SiMe3F adsorbed on bare Mo(110) (coverage 0.89 per nm², intact) was studied in vdW-DF2 (remark: the same calculation in r2SCAN+rVV10 missed its lab check; at best metastable, as a reacted form is lower in r2SCAN+rVV10), where its adsorption energy (negative if bound) equals -0.47 eV. Within r²SCAN ΔSCF on r²SCAN+rVV10 geometries, a C atom (in C2H6Al; bonded to 3 H and Al; one of 2 alike) of reacted AlMe3 (split into C2H6Al (on O) and CH3 (on Si)) on dehydrated amorphous SiO2 surface exposing strained silicon atoms and bearing 1.4 free OH groups per square nanometer (coverage 0.69 per nm²) (remark: its lab check passed, but had no case like this; one small patch, and a learned potential made the glass; the surface is metastable, as it has a lower form; other products may be lower) is found to have a core-level C 1s binding energy (from the vacuum level of the adsorbate-free surface, calibrated to one measured line) of 288.93 eV. wurtzite AlN with Mg on 12.5% of the cation sites and Hf on 12.5% of the cation sites, with the dopants confined to every second basal plane (stress-free, Al36Mg6Hf6N48 cell) was studied in DFT-r2SCAN (remark: not checked against measurements), where its lattice constant a equals 3.198 Å and its lattice constant c equals 5.067 Å. Within DFT-r2SCAN, a substitutional C impurity at the Zr site (CZr) in HfO4Zr (P-1, No. 2) (an ordered alloy) (remark: this charge state isn't settled) is found to have a Bader charge of the C atom (defect charge +4) of 2.36 e, a Bader charge of the C atom (defect charge +3) of 2.36 e, a Bader charge of the C atom (defect charge 0) of 2.35 e, a Bader charge of the C atom (defect charge -1) of 1.67 e and a Bader charge of the C atom (defect charge -2) of 1.20 e. The reaction Si2H6 → SiH2(SiH3)* + H* (opening one of the surface's Si-Ge bonds) on Si0.5Ge0.5(100)-(2×1), with one H on each dimer atom (1.22 nm² cell) was studied in optB88-vdW//r²SCAN+rVV10 (remark: r2SCAN+rVV10 missed its lab check on barriers; one random arrangement of the alloy), where its activation barrier (from the adsorbed state) equals 1.88 eV and its transition-state energy (relative to the separated reactants) equals 1.42 eV. Σ3 (55-7)/(-1-13)[1-10] ATGB in fcc Ag was studied in DFT-PBEsol (remark: the same calculation in r2SCAN missed its lab check; may depend on the cell's size), where its grain boundary energy equals 0.449 J/m². Within DFT-HSE06, a +2 charged peroxide defect (self-trapped holes) in amorphous InGaZnO4 with a low density of 4.75 g cm⁻³ (on atoms within a few Å of an O site at the top of the valence band, originally bonded to Zn at 1.92 Å, Zn at 1.94 Å, In at 2.12 Å) (remark: a learned potential made the glass; not checked against measurements, and a related check on crystals missed; a single hole may be bound too weakly; one site in one model; includes a lasting rearrangement of the glass) is found to have a transition level below conduction band (+2/+1) of 1.52 eV and a transition level above valence band (+2/+1) of 1.05 eV. Within DFT-r2SCAN, C (Fd-3m, No. 227) (in tension along [211], other stresses relaxed) is found to have a stiffness of the softest long-wavelength acoustic wave (at 12.5% tensile strain) of 134.3 GPa. Within r²SCAN+rVV10, (001)-oriented polar orthorhombic ZrO2 (space group Pca2_1) between short-circuited tantalum-terminated TaC(111) electrodes (8 cation planes thick, rock-salt TaC strained to fit the film, abrupt single-domain model, polarization counted from cubic fluorite, at the interface that the polarization points away from) (remark: not checked against measurements) is found to have a distance from the film's outermost cations to the electrode's first plane of 2.94 Å, a buckling of the electrode's first plane of 0.14 Å, a Bader charge of the nearer half of the electrode of 5.12 e/nm², a mean Bader charge of the film's outermost O of -1.35 e and a greatest height of the film's O beyond its outermost cations of 1.64 Å. Ge-substituted Pbca Hf0.5Zr0.5O2 (antipolar orthorhombic), Ge/(all cations) = 6.25% (clamped to the polar phase's (001) plane at +3% biaxial strain, in its own lowest orientation, one quasi-random Hf15Zr15Ge2O64 cell) was studied in HSE06 on r²SCAN+rVV10 geometries (remark: not checked against measurements), where its energy relative to the monoclinic film equals 159.2 meV per formula unit. Within DFT-PBEsol, the band of the umbrella of SiH3 bonded to Ge (2 modes per cell) at the reacting site after the step Si2H6(g) → SiH3* + SiH3* (at the two atoms of one dimer (bare Ge and bare Ge)) on otherwise H-terminated Si(001)-2×1 (2.4 nm² cell) (remark: not checked against measurements; the product may have lower forms; rough, from few k-points) is found to have an infrared intensity (per cell, summed over both in-plane directions) of 290 km/mol. Within ωB97X-D3(BJ), gaseous ZnClBr (name: bromochlorozinc) is found to have a Zn-Cl distance of 2.087 Å, a Zn-Br distance of 2.216 Å and a Br-Zn-Cl angle of 180 degrees.